wurtzite-type GaN with gadolinium substituted on 8.33% of the cation sites, (0001) layer under equibiaxial strain of -1%, one Ga44Gd4N48 special quasi-random cell, domain-wall-free polarity inversion through the h-BN-like layered structure by r²SCAN (remark: not checked against measurements) -> ferroelectric switching barrier 542.6 meV per formula unit, ΔE(reversed − initial), same dopant site occupancy 0.5 meV per formula unit
polar orthorhombic (Pca21) ZrO2 with Zn on 9.38% of the cation sites and compensating vacancies on 4.69% of the O sites, stress-free, one quasi-random Zr29Zn3O61 cell, uniform polarization reversal with oxygen crossing the cation planes, through Pbcm by r²SCAN (remark: not checked against measurements) -> ferroelectric switching barrier 140.5 meV per formula unit, ΔE(reversed − initial), same dopant site occupancy 46.0 meV per formula unit, P_s = ΔP/2 along the c axis 69.3 μC/cm2